BaTiAs$_2$O$_8$ (P$\bar{3}$, trigonal), +1.5% biaxial strain in the (0001) plane / ωB97X / calculated lowest direct bandgap: 9.872 eV
C$_6$H$_{10}$INO$_2$ (P$\bar{1}$, triclinic) / DD-r2SCANH / calculated lowest direct bandgap: 6.674 eV
RuGa$_2$ (Fddd, orthorhombic), on the lattice of FeGa2 / PBEsol / calculated lowest direct bandgap: 1.220 eV
RbScGaF$_7$ (Amm2, orthorhombic), -1.2% uniaxial strain along [001] / HSE06 / calculated lowest direct bandgap: 7.243 eV / E$_{strain}$: 0.909 meV per atom / stress along the uniaxial loading direction (positive for tension): -1.047 GPa
MgSnO$_2$ (Pmmn, orthorhombic) / r2SCAN / calculated lowest direct bandgap: 2.152 eV
CsRbOsO$_4$ (I$\bar{4}$, tetragonal) / SOGGA11-X / calculated lowest direct bandgap: 4.702 eV
ordered Mg$_{0.5}$Zn$_{0.5}$CaO$_2$ (Pmm2, orthorhombic) / rev-vdW-DF2 / calculated lowest direct bandgap: 1.689 eV
C$_7$H$_{11}$NO$_4$ (P2$_1$, monoclinic), at 1 GPa / HSE06+D3(BJ) / calculated lowest direct bandgap: 6.357 eV
Au2ZnSiS4 (I-4) / PBEsol / calculated lowest direct bandgap: 0.608 eV
YAlCl6 (C2), +2% biaxial strain in the (001) plane / HSE06+D3 / calculated lowest direct bandgap: 5.866 eV / E$_{strain}$: 3.707 meV per atom / average of the two in-plane principal stresses (tension taken as positive): 1.209 GPa
Zn2PbSrO2S2 (P3m1), -2.4% uniaxial strain along [11-20] / HSE06 / calculated lowest direct bandgap: 3.327 eV / median optical transition energy: 7.051 eV
Hf$_2$NbVO$_8$F$_2$ (Cm, monoclinic), at 2 GPa / r2SCANh / calculated lowest direct bandgap: 4.369 eV
ordered Ba$_{0.5}$Ca$_{0.5}$AgTeF (P4mm, tetragonal) / LDA / calculated lowest direct bandgap: 1.407 eV
ordered Ga$_{0.5}$Al$_{0.5}$P$_{0.5}$As$_{0.5}$ (Pmm2, orthorhombic), +1.5% biaxial strain in the (100) plane / QSGW / calculated lowest direct bandgap: 2.234 eV
C10H8N2 (P21/c), at 1.5 GPa / r2SCANh / calculated lowest direct bandgap: 3.932 eV
YbAsO4 (I41/amd), +1.5% uniaxial strain along [001] / HSE06 (remark: 4f levels left out) / calculated lowest direct bandgap: 5.890 eV / E$_{strain}$: 2.324 meV per atom / stress along the uniaxial loading direction (positive for tension): 4.061 GPa